First-principles data

Compound	Space group	Functional	Volume [Å³ per atom]
SbNTe	P21/c	PBEsol+D3	30.3